Simulation summary

compound & case & theory & remark & clamped-ion permittivity ε$_{∞}$,a & ion-clamped dielectric constant along b & optical-frequency dielectric constant for E ∥ c \\
\hline
anatase-structured TiO$_{2}$ & (101)-oriented film under +2% biaxial strain, space group C2/m, axes of the ideal anatase cell & LDA & the same calculation in PBEsol on the r2SCAN+rVV10 structure missed its lab check & 7.07 & 6.69 & 6.30 \\
rutile-type TiO$_{2}$–HfO$_{2}$ superlattice with (001) interfaces & space group P42/mnm, 2 cation layers alternating with 1, stress-free, rutile prototype axes with b ≥ a & LDA & the same calculation in PBEsol on the r2SCAN+rVV10 structure missed its lab check; the rutile cell can't hold a distortion that may lower it; functionals give different space groups & 6.44 & 6.44 & 7.33 \\
TiO$_{2}$:Sc (anatase, 3 Sc_Ti and 1 Sc_int in 16 formula units) & lowest-energy configuration found, zero stress, space group P1, axes of the ideal anatase cell with a ≤ b & PBEsol on r²SCAN+rVV10 geometries & this method missed its lab check & 6.21 & 5.92 & 5.65 \\
anatase TiO$_{2}$ supercell of 8 formula units with 1 B and 1 Ta substituting for Ti & lowest-energy configuration found, zero stress, space group P1, axes of the ideal anatase cell with a ≤ b & PBEsol on r²SCAN+rVV10 geometries & this method missed its lab check & 5.82 & 6.17 & 5.61 \\
Ruddlesden-Popper Ca3Hf2O7 & (001) film at 0% biaxial strain, space group Cmc21, the ideal Ruddlesden-Popper cell's axes a ≤ b & PBEsol & the same calculation in PBEsol on the r2SCAN+rVV10 structure missed its lab check & 4.22 & 4.22 & 4.14 \\
rutile-type TiO$_{2}$–ZrO$_{2}$ superlattice with (001) interfaces & space group C2/c, 2 cation layers alternating with 1, stress-free, rutile prototype axes with b ≥ a & PBEsol on r²SCAN+rVV10 geometries & this method missed its lab check; the rutile cell can't hold a distortion that may lower it; its symmetry isn't settled & 6.47 & 6.47 & 7.41 \\
perovskite LaScO3 & (001) film at +3% biaxial strain, space group P21/m, pseudocubic axes a ≤ b & LDA & the same calculation in PBEsol on the r2SCAN+rVV10 structure missed its lab check & 5.13 & 4.96 & 5.13 \\
(Gd + F)-doped rutile TiO$_{2}$ (8-f.u. cell, 1 Ti replaced with Gd, 1 O replaced with F) & energetically most favorable arrangement found, stress-free (P1), referred to the ideal rutile cell with a ≤ b & PBEsol on r²SCAN+rVV10 geometries & this method missed its lab check & 6.02 & 6.03 & 6.87 \\
(Ta, N) co-doped anatase TiO$_{2}$ (2 Ta_Ti + 2 N_O in 8 f.u.) & lowest-energy configuration found, zero stress, space group P2221, axes of the ideal anatase cell with a ≤ b & PBEsol on r²SCAN+rVV10 geometries & this method missed its lab check & 7.14 & 7.14 & 6.66 \\
RP-phase Sr$_{2}$TiO$_{4}$ co-doped with 2 K at the Sr site and 2 Ta at the Ti site per 4 f.u. & lowest arrangement found, stress-free, space group Cm, the ideal Ruddlesden-Popper cell's axes a ≤ b & PBEsol & the same calculation in PBEsol on the r2SCAN+rVV10 structure missed its lab check; its symmetry isn't settled & 4.66 & 4.66 & 4.33 \\
(110)-stacked superlattice of MgO and CaO, both in the sodium chloride structure & 2 and 2 cation planes in turn, stress-free, space group Pmmn, pseudocubic axes a ≤ b & PBEsol & the same calculation in PBEsol on the r2SCAN+rVV10 structure missed its lab check & 3.62 & 3.62 & 3.69 \\
rutile TiO2 with 2 Ga for Ti and 1 Mo for Ti in 8 formula units & lowest arrangement found, stress-free, space group Imm2, the ideal rutile cell's axes a ≤ b & PBEsol on r²SCAN+rVV10 geometries & this method missed its lab check & 6.38 & 6.38 & 7.19 \\